{"formula": "H-transfer step from adsorbed CH2C(C)C(CH)CH2 to the Ru(10-15) surface, CH2C(C)C(CH)CH2* → CH2C(C)C(C)CH2* + H*", "xc": "rev-vdW-DF2", "carbon-hydrogen distance in the activated complex (bond being broken) [Å]": 1.62, "ν_imag of the transition state (magnitude, slab frozen) [cm^-1]": 810, "net atomic Bader charges summed over the adsorbate in the transition state [e]": -1.27, "change in forward activation energy on including zero-point energy [eV]": -0.12}